Simulation summary

interstitial O in amorphous In-Ga-Zn oxide (In:Ga:Zn = 4:1:1), at a site where it rests at charge 0 as a peroxide ion, with O bonded to In at 2.12 Å, Ga at 2.18 Å, and O bonded to Zn at 1.97 Å, In at 2.12 Å; HISS (remark: a learned potential made the glass; not checked against measurements, and a related check on crystals missed; one site in one model; includes a lasting rearrangement of the glass); charge-state transition level (0/−2) under the CBM 1.58 eV; charge-state transition level (0/−2) referenced to the VBM 1.53 eV
amorphous In-Ga-Zn oxide (In:Ga:Zn = 4:2:3), Zn atom (bonded to 5 O at 1.96 to 2.15 Å), defect-free, quenched sample 6; LAK on r2SCAN geometries (remark: such values missed their lab check; a learned potential made the glass); ⁶⁷Zn NQCC (C_Q) 26.0 MHz
amorphous HfO2 with 6.7 OH groups/nm², surface Hf atom (bonded to 7 O, and to F of the adsorbate; 4.4 Å below the adsorbate-free surface's top heavy atom; one of 2 alike) beside reacted ClF3 (split into ClF (with no bond to the surface) and 2 × F (on Hf)), adsorbed at a surface density of 0.84 × 10¹⁴ per cm²; PBEsol ΔSCF on r2SCAN+rVV10 geometries (remark: its lab check passed, but had no case like this; one small patch, and a learned potential made the glass; its calibration, in a metal, may not carry over; other products may be lower; less sure for a transition metal in a compound); Hf 4f7/2 XPS peak position on a binding-energy scale zeroed at the adsorbate-free surface's vacuum level and calibrated with one measured line 20.25 eV
P21/c Hf0.5Zr0.5O2 with 18.8% of the cations replaced by Ge, zero stress, one Hf13Zr13Ge6O64 special quasirandom structure (SQS); DFT-r2SCAN (remark: not checked against measurements; the monoclinic phase is strongly distorted); pseudocubic lattice parameter, shortest axis 5.072 Å; intermediate pseudocubic lattice parameter 5.077 Å; longest cell edge in the pseudocubic setting 5.374 Å